Zn2Sn2AsP3 (C2) by PBEsol → formation energy per atom -0.18 eV atom⁻¹
CsAuO (I4/mmm), F substituting for O, 8.33% F by r2SCAN+D3(BJ)-ATM → M_tot per cell 1 μB, largest atomic spin magnetic moment 0.156 μB
cinnabar (HgS) (P3221), (10-10) surface plane, 11.9 Å film by HSE06 → theoretical band-gap energy 2.54 eV [expt.: bulk HgS (red, P3121): band gap 2.07 eV]
Ru2Cl3Br3 (Amm2), neutral Cl vacancy (site 1 of 2), 32-atom cell, from the pure elements by rVV10 → ΔEf 2.61 eV
TiMoAl6 (C2/m), (010) surface, 5.7 Å film by r2SCAN+D3(BJ)-ATM → D(E) averaged from about 0.2 eV below to about 0.2 eV above EF 0.546 states/eV per atom
MgMn6Sn5Ge (P6mm) by PBEsol → net spin moment 1.02 μ_B/atom
rock-salt MnO (Fm-3m), (001) surface plane, 13.0 Å film by PBEsol (remark: not the ground state) → mean NN distance 2.171 Å, film thickness (nucleus to nucleus) 11.08 Å, shortest interatomic distance d_min 2.171 Å
Nb2W3S5Se5 (Cm) by PBE+D3(BJ) → mean interlayer d-spacing 6.132 Å
TiTaW2Mo4 (R-3m), Hf substitutional on Ti (HfTi), 1 in 4 by PET-OMat-S (machine-learned potential) → energy of substitution 0.35 eV
hcp Y (P63/mmc) by r2SCAN → D(E) averaged from about 0.2 eV below to about 0.2 eV above EF 1.808 states/eV per atom
TiO2-II (Pbcn), Ga substitutional on Ti (GaTi), 25% Ga by r2SCAN → lattice parameter a 4.510 Å, lattice parameter b 5.586 Å, cell parameter along the c axis 4.906 Å, avg. dopant–NN distance (6 neighbors) 1.980 Å, relative change in volume per atom 0.753 %
Al4As3P (P-43m) by PBEsol → K0 76 GPa
B-Ta2O5, (001) surface plane, 13.4 Å film by HSEsol → VBM depth below vacuum 9.55 eV
MnNiTe2 (P-3m1), (10-10) surface plane, 7.0 Å film by PBE → work function Φ 4.61 eV
CuPt-ordered Ga2PAs (R3m), (11-20) surface, 7.8 Å film by LDA → electron affinity 4.18 eV
Al3GaO6 (Cm) by r2SCAN (remark: doubtful: it includes the strain energy of another functional's geometry) → mixing energy relative to Ga2O3 and Al2O3 in the C2/m structure 1.349 meV per atom
Zr2Ge2PCl (P4mm), Se substitutional on P (SeP), 1 in 4 by PBE → energy of substitution -0.57 eV
CdH2 (Fm-3m), (111) surface plane, 14.6 Å film by PBEsol (remark: doubtful: the cells may differ in a second way, such as a distortion that only some of them made, so their differences needn't come from the stated change) → work function Φ 4.33 eV
SnPtS2Se2 (Pm), As substitutional on Se (AsSe) (next to 2 Pt and 1 Sn), 1 in 8 by PBE+D3(BJ) → lattice parameter a 5.143 Å, lattice parameter b 3.756 Å, cell parameter along the c axis 6.446 Å, avg. dopant–NN distance (3 neighbors) 2.567 Å, relative change in volume per atom -2.752 %
InAlSb2 (I-42d) by PW91 (remark: doubtful: it includes the strain energy of another functional's geometry) → formation energy per atom -0.17 eV atom⁻¹
BeZn2SSe2 (P3m1) by r2SCAN → lattice parameter a 3.825 Å, cell parameter along the c axis 9.441 Å, ρ 4.577 g cm⁻³, mean NN distance 2.308 Å, shortest interatomic distance d_min 2.218 Å
HfZrO4 (Pmmn), (100) surface plane, 7.1 Å film by PBEsol → surface formation energy 1.15 J/m2
HgZnSe2 (R3m), (11-20) surface plane, 6.2 Å film by r2SCAN → mean NN distance 2.465 Å, film thickness (nucleus to nucleus) 4.736 Å, shortest interatomic distance d_min 2.400 Å
RuWO5 (Amm2) by CHGNet 0.3.0 (machine-learned potential) (remark: without LO-TO splitting) → ω_max(Γ) 737 cm^-1